Crystal  Theory  Remark  Reaction energy E_rxn, non-interacting separate adsorbates [eV]
Ru(CH₂CHCHCH₂)* → Ru* + CH₂CHCHCH₂* on the Ru(10-15) surface  RPBE//rev-vdW-DF2  this method puts whole depositions too far uphill  -0.21